Simulation summary

Calculations on Rb2Pb2S3 (space group C2/c) with GGA-PBE yield a formation enthalpy of -0.8 eV/atom.
With HSEsol, we obtain for F1 N1 Sr2 (space group #166) a formation enthalpy of -2.0 eV/atom.
Calculations on B2 Co3 Nb1 (space group #191) with r²SCAN yield a formation enthalpy of -0.3 eV/atom.
Calculations on InAlF4 (space group P4/mbm) with r²SCAN yield a formation enthalpy of -3.2 eV/atom.